Computed values

At the ωB97M-V/SMD//B3LYP-D4 level, the second transition state in the aqueous cleavage of the Si-As bond of SiH2(OH)-AsH2 (a cluster model of arsenic-doped silicon) by NH2O⁻ (3 further explicit waters, etchant at 1 mol/L, associative path; at this point: Si-As breaks) shows a Wiberg bond index (WBI) for the Si-As bond to the departing group of 0.27, an intrinsic atomic orbital partial charge on the central silicon atom of 1.27 e and a leaving As atom charge (IAO) of -0.62 e.